Calculated properties

* β-Si3N4(0001) with 6.0 NH2 and 6.0 NH per nm², surface N atom (bonded to H and Si, and to Si of the adsorbate; donating an H bond to N; level with the adsorbate-free surface's top heavy atom) beside the adsorbed product of the step N-SiHCl2* + NH3 → N-SiHCl(NH2)* + HCl (earlier: SiHCl3 binds at N-H and loses Cl as HCl), coverage 0.67 per nm²: r2SCAN on r2SCAN+rVV10 geometries (remark: the product may have lower forms) Q_Bader of N (ground state) -2.04 e, Bader atomic charge q(N) in the core-hole final state, hole charge counted -1.61 e
* α-cristobalite SiO2(101) slab with single (Q3) silanols at a coverage of 4.9 nm⁻², N atom (in C6H18HfN3OZn; bonded to 2 C, Zn and Hf) of the adsorbed product of the step Zn-O-H* + Hf(NMe2)4 → Zn-O-Hf(NMe2)3* + HNMe2 (earlier: ZnMe2 binds at O-H and loses Me as CH4, then H2O replaces the grafted group's Me with OH, releasing CH4), θ = 0.61 nm⁻²: r2SCAN on r2SCAN+rVV10 geometries (remark: the product may have lower forms) Q_Bader of N (ground state) -1.30 e, Bader atomic charge q(N) in the core-hole final state, hole charge counted -1.21 e, Bader electrons gained by the adsorbate upon core-hole creation (overestimates the charge transfer) 0.10
* wurtzite AlN (space group #186), Ge_Al-V_Al pair, in the q = -2 charge state: DFT (r2SCAN) q_Bader(N) for one atom 1.2 Å from the defect center -2.02 e, q_Bader(N) for one atom 2.1 Å from the defect center -2.14 e, average partial charge from Bader analysis of 2 nitrogen atoms 2.6 Å away from the defect center -2.34 e, average partial charge from Bader analysis of 4 aluminum atoms 2.7 Å away from the defect center 2.41 e, average partial charge from Bader analysis of 2 nitrogen atoms 3.0 Å away from the defect center -2.18 e, average partial charge from Bader analysis of 2 aluminum atoms 3.4 Å away from the defect center 2.41 e